Sr3Cd8Ge4 (space group I4/mmm) / DFT-r2SCAN / colour CIELAB (L*) 76 / colour CIELAB (a*) -1 / colour CIELAB (b*) -4 / colour CIELAB (C*) 4
tetragonal MoNi6Al (space group P4/mmm, No. 123) / DFT-r2SCAN / interband ε2 (0.5 eV) 48 / interband ε2 (0.75 eV) 62 / interband ε2 (1 eV) 51 / interband ε2 (1.25 eV) 49 / interband ε2 (1.5 eV) 52 / interband ε2 (2 eV) 35
monoclinic NaThO(AsO4) (space group C2/c, No. 15) / DFT-r2SCAN / mean Bader charge (Na) 0.90 e / mean Bader charge (Th) 2.83 e / mean Bader charge (As) 2.85 e / mean Bader charge (O) -1.32 e
Na3Bi2MnS6 (space group C2/m) / DFT-r2SCAN / formation energy -0.92 eV per atom
orthorhombic Ba3GaSe4Cl (space group Pnma, No. 62) / r2SCAN+rVV10 / electrons per atom (filled shells, Ba 5p) 6.0 / band centre from the valence band top (filled shells, Ba 5p) -12.38 eV / electrons per atom (filled shells, Ga 4s) 1.0 / band centre from the valence band top (filled shells, Ga 4s) -7.22 eV / electrons per atom (filled shells, Ga 4p) 1.9 / electrons per atom (filled shells, Se 4p) 5.1
monoclinic Cs2SiSeS2 (space group C2/m, No. 12) / r2SCAN+rVV10 shifted to the HSE06 gap / refractive index at 589 nm (along b) 1.91 / refractive index at 589 nm (at 15° from c) 2.02 / refractive index at 589 nm (at 21° from a) 2.06
CaMg2TeO6 (space group R3) / DFT-r2SCAN / electrons per atom (filled shells, Te 5s) 0.7 / band centre from the valence band top (filled shells, Te 5s) -8.70 eV / electrons per atom (filled shells, Te 5p) 1.2 / band centre from the valence band top (filled shells, Te 5p) -4.75 eV / electrons per atom (filled shells, O 2p) 5.2 / band centre from the valence band top (filled shells, O 2p) -1.84 eV
rhombohedral Rh3IrB3 (space group R-3, No. 148) / DFT-r2SCAN / states at Fermi level with spin-orbit coupling 0.44 per eV per atom / cohesive energy with spin-orbit coupling 6.12 eV/atom